DFT results

| formula | system | functional | remark | log10 of the uptake rate on TiN(100) over that on Si3N4 at 150 °C | log10 of the uptake rate on TiN(100) over that on Si3N4 at 250 °C | log10 of the uptake rate on TiN(100) over that on Si3N4 at 350 °C |
|---|---|---|---|---|---|---|
| TiN(100) (bare) vs. a-Si3N4 (NH2: 4.3 nm⁻², NH: 4.3 nm⁻²) | initial uptake of bis(ethylcyclopentadienyl)ruthenium after the inhibitor acetylacetone (enol) (100 Pa; a layer with a one-molecule gap in each cell wherever it stays), precursor pressure of 10 Pa | transition-state theory on rev-vdW-DF2//r²SCAN+rVV10 (no better than guessing on published processes) | this method missed its lab check on sticking probabilities; first steps on ideal surfaces, not a film's selectivity; one patch of a glass that a learned potential made; the slab has a lower form; this approach missed its lab check on selectivity; uptake on Si3N4 is rough; uptake on TiN(100) is rough | 1.1 | 1.0 | 0.9 |